PBEsol ΔSCF on r2SCAN+rVV10 geometries gives a C atom (in a molecule with no bond to the surface; bonded to 3 H and C) of intact adsorbed BuPO3H2 on SiO2 (amorphous, Si-CH3 coverage 4.1 nm⁻²) (adsorbate coverage of 0.69 per nm²) (remark: its lab check passed, but had no case like this; one small patch, and a learned potential made the glass) a BE(C 1s) relative to E_vac of the surface prior to adsorption (single-line experimental calibration) of 289.58 eV.

LAK on r2SCAN geometries gives an O atom (bonded to 1 In, 1 Ga and 2 Zn at 1.84 to 2.26 Å) in amorphous In-Ga-Zn-O (In:Ga:Zn = 3:1:2) (pristine structure from quench run 6) (remark: such values missed their lab check; a learned potential made the glass; the sign means little, as η is near 1) a C_Q (e²qQ/h) of ¹⁷O of -3.79 MHz.

LDA gives wz-Al0.75Sc0.25N with Zr and compensating vacancies on 6.25% and 2.08% of the cation lattice sites, respectively (relaxed lattice parameters and positions (zero stress), one Al32Sc12Zr3N48 SQS, no configurational averaging) a longitudinal sound velocity v_33^D of 8.53 km s⁻¹.

PBE0-D3(BJ)/SMD//B3LYP-D4 predicts that the aqueous cleavage of the Si-N bond of Si(NHSiH3)3-NH2 (a cluster model of silicon nitride) by water (helped by acetic acid) (associative pathway, 3 additional explicit waters, etchant concentration 1 mol/L) (remark: this method missed its lab check; ωB97M-V's Si-N barriers are far below those from measured etch rates) has a free energy of activation ΔG_act (25 °C, max. rise from reactants or any prior minimum) of 51.5 kJ mol⁻¹ and a log10 of the Eyring rate constant per bond (s⁻¹) at 25 °C and 1 M etchant of 3.8.

r2SCAN+rVV10 predicts that the reaction HCl(g) → HCl(surface, split or whole) on hydroxylated anatase TiO2(001) with 4.7 singly coordinated OH per nm², after adsorbing 3.1 HCl per nm² (periodic surface cell, 1.28 nm² in area) (remark: not checked against measurements) has a mean energy of reaction for building up this coverage from zero of -1.13 eV and a coverage-averaged reaction energy, 1.6 nm⁻² → this coverage of -1.15 eV.

r2SCAN+rVV10 predicts that the reaction O-H* + SiH3(NiPr2) → O-SiH3* + HNiPr2 (first ligand exchange) on a-InGaZnO4 surface, OH coverage 6.9 nm⁻² (slab model with a 1.16 nm² lateral cell) (remark: one patch of a glass that a learned potential made) has a Bader partial charge of the reacting oxygen atom at the transition state of -1.30 e, a Bader partial charge of the reacting hydrogen atom at the transition state of 0.52 e, a Bader partial charge of the reacting silicon atom at the transition state of 2.87 e and a Bader partial charge of the reacting nitrogen atom at the transition state of -1.37 e.

scalar-relativistic Hartree-Fock predicts that an isolated neutral Cl–Mn atom pair (ΔE = E_pair − ΣE_atom, lowest electronic state identified) (remark: not checked against measurements) has a V(r = 0.5 Å) of 857.8 eV, a V(r = 0.6 Å) of 503.5 eV, a V(r = 0.7 Å) of 299.1 eV, a V(r = 0.8 Å) of 176.8 eV, a V(r = 0.9 Å) of 110.3 eV and a V(r = 1 Å) of 72.36 eV.

optB88-vdW//rev-vdW-DF2 predicts that cyclo[C(CC)CCC(CH2)CHCH]_ad + O_ad → cyclo[C(CC)CCC(CH)CHCH]_ad + OH_ad on the (10-15) surface of Ru (remark: the same calculation in rev-vdW-DF2 missed its lab check) has an E_a relative to separately adsorbed reactants of 2.15 eV.